| compound | system | method | remark | adsorption energy relative to that on the clean surface (positive = destabilized) [eV] |
|---|---|---|---|---|
| Ru(PhEt)(chd) adsorbed on Ru(10-15) precovered with 5.9 NH per nm² | 1.69 nm² cell, PhEt: ethylbenzene, chd: 1,3-cyclohexadiene | RPBE//rev-vdW-DF2 | the same calculation in rev-vdW-DF2 missed its lab check on clean surfaces; a bond is so stretched that an adsorbate may be little more than its pieces; the layer rearranges into a higher form than its reference, and a lower one may exist; an adsorbate's ring lies on the surface, and has nearly left its metal; it may split as it lands; an adsorbed state may be short-lived; the search may have missed a lower arrangement of the layer | 3.09 |
| RhCl(PF3)2 adsorbed on Rh(211) precovered with 11.2 B per nm² | 1.78 nm² cell | r²SCAN+rVV10//rev-vdW-DF2 | the same calculation in rev-vdW-DF2 missed its lab check on clean surfaces; the surface itself rearranges; a bond is so stretched that an adsorbate may be little more than its pieces; it may split as it lands; an adsorbed state may be short-lived; the clean surface was searched harder than the layer; the slab's lower magnetic state isn't used | 0.22 |
| Ir(CH2CHCH2)3 adsorbed on Ir(111) precovered with 5.6 NH per nm² | 1.61 nm² cell | RPBE//rev-vdW-DF2 | the same calculation in rev-vdW-DF2 missed its lab check on clean surfaces; the layer has a lower arrangement that the search missed; the search may have missed a lower arrangement of the layer; it binds differently on the clean surface | 0.18 |
| MoCp2Cl2 adsorbed on Mo(110) precovered with 14.3 Zn per nm² | in-plane cell area 1.75 nm² | RPBE//rev-vdW-DF2 | the same calculation in rev-vdW-DF2 missed its lab check on clean surfaces; an adsorbed state may be short-lived; it may split as it lands; the clean surface was searched harder than the layer; it binds differently on the clean surface | 0.91 |